Computed values

- CuBiO2 (No. 11): GGA-PBEsol static dielectric constant 26.5
- Ac2SrO4 (No. 122): r²SCAN E_f -3.35 eV atom⁻¹